Computed values

Task: estimate the r2SCAN+rVV10 result for MnV10(100) surface in C2/m (20.6 Å slab).
Answer: work function 3.96 eV

Task: estimate the mBEEF result for NiHfSc(001) surface in Pnma (7.6 Å slab).
Answer: work function 3.01 eV

Q: What does HSE12s give for a 2D form of NbZr3S8 in R-3m (1 ML)?
A: The work function is 5.46 eV.

Q: What does HSE06 give for the (100) surface of Sc6RuCo in I4/mmm (11.1 Å film) (remark: doubtful)?
A: The work function is 3.36 eV.

Task: estimate the PBEsol result for a film with its surfaces parallel to the (101) planes of Al6Ta (approx. thickness: 8 Å, orientation: {771} (parent cubic basis), substitution: In for outermost Al).
Answer: work function 4.26 eV

Task: estimate the PBEsol result for NiYSiN(100) surface in P4/nmm (5.4 Å slab).
Answer: work function 3.51 eV

Task: estimate the r2SCAN+SOC result for Hf3P(010) surface in Cmcm (10.2 Å slab).
Answer: work function 4.03 eV

Task: estimate the r2SCAN result for a film with its surfaces parallel to the (001) planes of TaZrSi (around 7 Å in thickness, indices relative to the ordered structure's axes, outermost Zr exchanged for Nb).
Answer: work function 3.76 eV